Computed values

DFT (LDA) predicts that CdFMgP in P-6m2 has a calculated density of 3.954 g/cm^3, an average nearest-neighbour interatomic distance of 2.361 Å, a lattice parameter a of 4.379 Å, a unit-cell parameter c of 4.722 Å and an average distance from the Mg site to its 5 nearest neighbors of 2.461 Å. DFT-PBE gives NaCl-type palladium monocarbide a calculated density of 9.044 g/cm^3, an average nearest-neighbour interatomic distance of 2.215 Å, a lattice parameter a of 4.431 Å and an average distance from the Pd site to its 6 nearest neighbors of 2.215 Å.